DFT results

Q: What does HSE06 on r2SCAN geometries give for a Zn atom (bonded to 3 O; 3.60 Å from the defect) at an O vacancy (charge +2; the missing O was bonded to 1 Ga and 3 Zn; nearest metals Ga at 2.0 Å, Zn at 2.1 Å, Zn at 2.6 Å, Zn at 2.7 Å and Ga at 3.2 Å) in amorphous Ga-Zn oxide (Ga:Zn = 1:5) (remark: such values missed their lab check; a learned potential made the glass)?
A: The QCC C_Q for Zn-67 is 49.1 MHz.